Computed values

r²SCAN+rVV10 gives a 3-atom Ag cluster on bare C54 TiSi2, (001) face (lowest-energy configuration found, surface reaction allowed) (remark: may include a change of the surface itself; it reacts with the surface, and a lower structure may well be missing; the thin slab distorts; the surface is metastable, as it has a lower form) a shortest Ag-Ag distance in the cluster of 2.76 Å, a minimum distance to surface Si atoms of 2.46 Å, a net atomic charge summed over the cluster, Bader method of -0.74 e, a cluster net spin magnetic moment from Hirshfeld analysis of 0.0 Bohr magnetons and a binding energy of the cluster to the surface, relative to the free cluster in the same frozen geometry (positive if bound) of 5.94 eV.